Calculated properties

Compound; Space group; System; Theory; Remark; Result
cubic ZrNH; #216; (110) face, film thickness 8.8 Å; HISS; -; calculated direct band gap 2.785 eV
tetragonal RuPt4Pd; #123; (110) face, film thickness 3.9 Å; HSE06; -; calculated electronic band gap 0.00 eV
rhombohedral Bi2Te3; R-3m; I substituting for Te (3-fold site), 1 in 21; PET-OMAD-S+D3(BJ) (machine-learned potential); -; energy of substitution -0.55 eV
Al3P2Sb; Imm2; neutral P vacancy, 54-atom cell, from the pure elements; PET-OMat-S (machine-learned potential); -; defect formation energy 3.85 eV
hexagonal TaNbIrAl3; #186; -; PBEsol; -; volume per atom 15.2 Å³/atom
MgSn4ZnO6; Cm; -; SevenNet-l3i5+D3(BJ) (machine-learned potential); -; formation enthalpy -1.45 eV atom⁻¹
trigonal CoCuSnBi; #156; -; HSE12; -; "density of states within about 0.2 eV of the Fermi energy 0.368 states/eV per atom; mean Fermi velocity ⟨v_F⟩ 7.264 10⁵ m/s"
YCu4P2; P42/mnm; (001) surface, 3.7 Å film; HSE06; doubtful: it includes the strain energy of another functional's geometry; specific surface energy 1.25 J/m²
FeZn; P4/mmm; (110) surface, 7.1 Å film; r2SCAN; -; "average nearest-neighbor distance ⟨d_NN⟩ 2.500 Å; vertical distance between the film's topmost and bottommost nuclei 5.538 Å; smallest interatomic separation 2.436 Å"
ScZr8; -; (10-10) surface slab, film thickness ca. 7 Å, Miller–Bravais indices {11-20} in the hexagonal parent, Ta substitution at the outermost Zr positions; mBEEF; -; work function 4.56 eV
Cs2TaBr3ClI2; Fmm2; -; MACE-MPA-0 (machine-learned potential); -; volume per atom 41.6 Å³/atom
hexagonal ZrAuIn; #186; -; PET-OMAD-S (machine-learned potential); -; frequency of the lowest Γ-point optical mode (negative values denote imaginary frequencies) 68.19 cm-1
monoclinic Cs2BaSn2S4; #12; -; PBEsol; -; "harmonic mean of the directional hole effective masses 0.571 m₀; G_H 8.98 GPa; Young's modulus (Voigt–Reuss–Hill average) 23.72 GPa; Poisson's ratio from the Hill-averaged bulk and shear moduli 0.321; longitudinal wave velocity of the polycrystalline aggregate 2.784 km/s"
monoclinic YScGa6Al4N12; #5; -; r2SCAN; -; "harmonic mean of the directional hole effective masses 1.969 m₀; optical transition energy (median) 7.426 eV; formation energy referenced to the C222 phases of YGa3Al2N6 and ScGa3Al2N6 2.274 meV atom⁻¹"
hexagonal SrPtGa; #187; (11-20) face, film thickness 6.5 Å; MGGAC; -; calculated electronic band gap 0.00 eV
triclinic Au4In10Bi; #2; neutral B_i center, 30-atom cell, chemical potentials of the pure elements; r2SCAN+SOC; doubtful: it includes the strain energy of another functional's geometry; defect formation energy 2.47 eV
alpha-CuI2O6; -; Mn_Cu center, 1/4 substitution; r2SCAN; -; "total spin magnetic moment of the cell 7.971 μ_B; maximum site-projected spin moment 4.285 μ_B"
rhombohedral Ba2CuO2F; #166; neutral V_Ba center, 42-atom cell, chemical potentials of the pure elements; N12; doubtful: it includes the strain energy of another functional's geometry; defect formation energy 5.98 eV
monoclinic AlBN2; #7; (010) face, film thickness 16.9 Å; r2SCAN+rVV10; -; electron affinity χ 1.87 eV
CdZnS2; -; (110) film, about 10 Å thick ({21-30} on the underlying hexagonal axes), with O for the outermost S; PBEsol; -; electron affinity χ 4.23 eV
orthorhombic UWC2; #62; -; LAK; -; density of states within about 0.4 eV of the Fermi energy 0.930 states/eV per atom
PtNi2CuAl4; P4mm; -; MACE-MPA-0 (machine-learned potential); -; "G_H 49.28 GPa; Young's modulus (Voigt–Reuss–Hill average) 134.7 GPa; elastic stiffness coefficient c11 201.6 GPa; elastic stiffness coefficient c12 148.8 GPa; elastic stiffness coefficient c13 158.2 GPa; elastic stiffness coefficient c33 183.2 GPa"
orthorhombic SrSnSeTe; #25; neutral Sn_Sr center, 32-atom cell, chemical potentials of the pure elements; MS1; doubtful: it includes the strain energy of another functional's geometry; defect formation energy 3.62 eV
tetragonal Ba3SrCa2; #123; (110) face, film thickness 6.6 Å; r2SCAN; -; specific surface energy 0.35 J/m²